| compound | space group | system | method | result | measured |
|---|---|---|---|---|---|
| CsBeCl3 | Amm2 | - | r2SCAN+rVV10 | net magnetization 0.00 μB/atom | - |
| tetragonal HfCo₂Si₂ | No. 139 | - | DFT-PBEsol | room-temperature resistivity 12.7 μΩ cm | - |
| Hf3Tc2Zn | P-3m1 | - | isotropic Eliashberg theory in r2SCAN | isotropic Migdal–Eliashberg critical temperature 0.0 K | - |
| monoclinic KZr₃AsS₄ | No. 10 | - | r2SCAN+rVV10 | theoretical density 3.89 g/cm^3; formation energy with respect to competing phases 38 meV atom⁻¹; cohesive energy per atom 5.51 eV atom⁻¹; density of states at the Fermi energy 0.38 per eV per atom | - |
| trigonal HgAs₂O₆ | No. 162 | temperature: 300 | Boltzmann equation in PET-MAD, on a structure that the potential relaxed and DFT didn't | off-diagonal share of the lattice thermal conductivity at 300 K in an MLIP-based BTE calculation 4 %; four-phonon scattering fraction for heat-carrying phonons at 300 K (BTE, MLIP) 6 %; phonon mean-free-path at a normalised accumulated thermal conductivity of 0.5 at 300 K (Peierls–Boltzmann equation, ML interatomic potential) 11.2 nm | - |
| rhombohedral BaHf(BO₃)₂ | No. 148 | - | DFT-r2SCAN | E_form -3.21 eV atom⁻¹ | - |
| tetragonal SrBeF₄ | No. 88 | - | DFT-r2SCAN | G 33.7 GPa; Young's modulus E 88.8 GPa | - |
| hexagonal GeTe | No. 186 | - | HSE06+D3 | high-frequency dielectric constant 8.34; frequency of the softest optical mode at the Brillouin-zone center -22 1/cm; highest phonon frequency at Γ with the non-analytical term correction 239 1/cm | GeTe (R3m): electronic permittivity 35 (2e+20 carriers per cm³, p-type) |
| monoclinic Hg₂Te₃O₈ | No. 15 | - | DFT-HSE06 | cell volume per atom 18.4 A^3/atom | - |
| rhombohedral Cs₂BiReO₆ | No. 146 | - | DFT-r2SCAN | low-frequency dielectric constant 8.6 | - |
| Li3NiNCl | Pmmm | - | DFT-r2SCAN | E_form -0.83 eV atom⁻¹ | - |
| hexagonal Sc₂(CN₂)₃ | No. 182 | - | DFT-r2SCAN | r2SCAN high-frequency relative permittivity 4.33 | - |
| rhombohedral SrCu₂In | No. 166 | - | r2SCAN, from the optical spectrum | ω_p,intra 5.71 eV | - |
| CaInGa | P63mc | - | DFT-r2SCAN | theoretical density 5.19 g/cm^3; formation energy with respect to competing phases 18 meV atom⁻¹; cohesive energy per atom 3.02 eV atom⁻¹; density of states at the Fermi energy 0.10 per eV per atom | - |
| orthorhombic Zr₂SnB₂ | No. 65 | - | DFT-r2SCAN | cell volume per atom 15.7 A^3/atom | - |
| monoclinic Hg₂WO₄ | No. 15 | - | r2SCAN+D4 | electron band mass 0.60 mₑ | - |
| Na12BeTe3F8 | I-43m | - | DFT-r2SCAN | cell volume per atom 17.3 A^3/atom | - |
| orthorhombic Ba₂Pd₂Ag | No. 71 | - | the learned potential PET-MAD, at its own relaxed structure and not DFT's | V_0 (MLIP-relaxed structure) 26.31 A^3/atom; E_f (MLIP energies, MLIP-relaxed geometries) -0.575 eV atom⁻¹; energy relative to competing phases from a machine-learning potential at its own optimized geometries -17 meV atom⁻¹ | - |
| Rb4Sr2Sb2O | I4/mmm | - | DFT-PBEsol | high-frequency dielectric constant 7.62; frequency of the softest optical mode at the Brillouin-zone center -23 1/cm; highest phonon frequency at Γ with the non-analytical term correction 362 1/cm | - |
| tetragonal Zr₃TaCN₃ | No. 123 | - | DFT-r2SCAN | E_form -1.59 eV atom⁻¹ | - |
| monoclinic Hg₂Zn₃(CN)₄Cl₂ | No. 8 | - | r2SCAN+rVV10 | frequency of the softest optical mode at the Brillouin-zone center -17 1/cm; highest phonon frequency at Γ with the non-analytical term correction 2281 1/cm | - |
| SrIrH7 | P212121 | - | r2SCAN+rVV10 | E_form -0.45 eV atom⁻¹ | - |
| SrPt2B2C | I4/mmm | - | DFT-r2SCAN | net magnetization 0.00 μB/atom | - |
| hexagonal SrIn₃ | No. 194 | - | DFT-r2SCAN | solar-weighted absorptance of a planar surface 29 %; plasmonic quality factor −ε_1/ε_2 at 555 nm 1.00; reflectivity at 555 nm 72 %; luminous transmittance in daylight (10 nm film) 25 %; polarization-dependent reflectance difference (555 nm) 13 points; ratio of the two largest principal plasma energies (smaller/larger) 0.74 | - |